Calculated properties

compound, symmetry, case, method, remark, result, lab value
CaLaPTe, "R3m, #160", "(11-20) slab, thickness t = 19.5 Å", DFT-HSE06, -, mean nearest-neighbour distance 2.954 Å; separation of the film's two opposite outermost atomic planes 17.85 Å; separation of the closest pair of atoms 2.763 Å, -
WSTe, P-6m2, "neutral S-on-W antisite (next to 6 S), 24-atom cell", HSE06+D3(BJ), -, calculated HOMO-LUMO gap 0.000 eV, -
Pt2Cu, "Pnma, #62", "(001) slab, thickness t = 16.2 Å", N12, -, calculated electronic band gap 0.0 eV, -
MgCd7SSe7, "P3m1, #156", -, r2SCANh, -, calculated largest energy gap near the Fermi level 1.787 eV; calculated HOMO-LUMO gap 1.787 eV, -
Nb3WCN3, "P3m1, #156", "(11-20) slab, thickness t = 7.3 Å", DFT-HSE06, -, electron work function 4.2 eV, -
ZrTiSi4, "Pmma, #51", "(100) slab, thickness t = 3.6 Å", DFT-PBEsol, -, E_surf 1.8 J/m^2, -
NpAs2 (neptunium diarsenide), "P4/nmm, #129", "neutral V_Np defect, 24-atom simulation cell", DFT-HSE06, -, DOS within ~0.4 eV of EF 0.443 states/eV per atom; spin polarisation near the Fermi level 9.37 %; maximum spin magnetic moment on a single atom 2.945 μ_B, -
Ru3Pt, "P63/mmc, #194", "Cu_Ru defect, 1 of 18 replaced", DFT-HSE06, -, substitution energy E_sub 0.2 eV, -
TiVO4, "Pmma, #51", "(100) slab, thickness t = 7.6 Å", DFT-HSE06, doubtful: it includes the strain energy of another functional's geometry, E_surf 0.7 J/m^2, -
Zn2SnGeAs4, "I-4, #82", -, DFT-HSE06, -, calculated largest energy gap near the Fermi level 0.834 eV; calculated HOMO-LUMO gap 0.834 eV, -
Lu2O2Se (lutetium oxyselenide), "P63/mmc, #194", "(11-20) slab, thickness t = 7.4 Å", DFT-r2SCAN, -, ionization potential 5.3 eV, -
Co2AlSi, P4/mmm, "(110) surface, 3.8 Å film", DFT (LDA), doubtful: it includes the strain energy of another functional's geometry, E_surf 2.4 J/m^2, -
MnNbO4, I-4m2, "(100) surface, 3.9 Å film", DFT-PBEsol, -, maximum spin magnetic moment on a single atom 3.538 μ_B, -
CaBi2S4, "R-3m, #166", -, r2SCAN+D3(BJ), -, enthalpy of formation -1.1 eV/atom, -
SrRuRhP2, I-4m2, "K substituting for Sr, 1 in 5", PET-MAD-S 1.6 (machine-learned potential), -, substitution energy E_sub 1.2 eV, -
Hf2Ti6C5, "Cm, #8", "vanadium substitutional on Hf (4-fold site), 1 of 4 replaced", DFT-PBEsol, -, DOS within ~0.4 eV of EF 0.480 states/eV per atom, -
MgCuP, P63/mmc, "Ga substituting for Mg, 1 in 24", r2SCAN+SOC, -, DOS within ~0.4 eV of EF 0.085 states/eV per atom, -
V6PtIn, "Pm-3, #200", -, DFT (LDA), -, DOS within ~0.4 eV of EF 1.274 states/eV per atom, -
V3PO7, "R3m, #160", "(11-20) slab, thickness t = 4.0 Å", DFT-HSE06, -, electron affinity (EA) 3.2 eV, -
CaPb2Br6, -, "neutral Pb-on-Br antisite (next to 3 Pb) in a sheet, 27-atom cell", r2SCAN+rVV10, doubtful, ionization potential 5.5 eV, -
In3Bi2SbS6, "Cm, #8", -, r2SCAN+rVV10, -, density ρ 5.588 g/cm3; mean nearest-neighbour distance 2.704 Å; a-axis lattice constant 7.003 Å; lattice parameter b 12.18 Å; unit-cell parameter c 7.864 Å; conventional unit-cell parameter β 107.5 deg, -
V9Ir, "C2/m, #12", "(100) slab, thickness t = 6.0 Å", DFT-PBEsol, -, E_surf 3.5 J/m^2, -
LaZnAl, Pnma, "(001) surface, 11.2 Å film", DFT-PBEsol, -, DOS within ~0.2 eV of EF 0.682 states/eV per atom, -
HfZr2TiN2, "Amm2, #38", "O_N defect (next to 2 Hf, 2 Ti and 2 Zr), 1 of 8 replaced", MS1, -, DOS within ~0.4 eV of EF 0.486 states/eV per atom, -
majindeite (Mg2Mo3O8), -, "Zr_Mg defect (4-fold site), 1 of 4 replaced", LAK, doubtful: it includes the strain energy of another functional's geometry, substitution energy E_sub 0.0 eV, -
Ti3Si, "Cmcm, #63", "As_Si defect, 1 of 8 replaced", WC, doubtful: it includes the strain energy of another functional's geometry, substitution energy E_sub -0.4 eV, -
Nb2Co3Zn2, "R-3m, #166", -, DFT-HSE06, doubtful: it includes the strain energy of another functional's geometry, enthalpy of formation 0.0 eV/atom, -
Cr2Se2ClI, "Pmm2, #25", -, r2SCAN+rVV10, doubtful, electron effective mass 0.61 m₀, -
AlSb (aluminium antimonide), "P42/mnm, #136", "(100) slab, thickness t = 15.0 Å", DFT-PBEsol, -, ionization potential 5.1 eV, AlSb (phase not stated): ionisation energy = 5.22 eV (photothreshold)
SrRuFeGe2, "I-4m2, #119", "(100) slab, thickness t = 8.2 Å", PET-OMat-S (machine-learned potential), -, E_surf 1.2 J/m^2, -
Pb3Se2S, "Cmcm, #63", -, SOGGA, -, bulk modulus B 55 GPa, -
Sr2Ca2S3O, "Imm2, #44", -, vdW-DF-C09, -, electron effective mass 0.40 m₀, -